{"formula": "RbLi2BiBr3Cl3", "sg": "P1, no. 1", "xc": "HSE06 hybrid DFT", "remark": "doubtful: it includes the strain energy of another functional's geometry", "excess enthalpy over a mechanical mixture of R-3 RbLi2BiCl6 and R-3 RbLi2BiBr6 [meV atom⁻¹]": -0.135}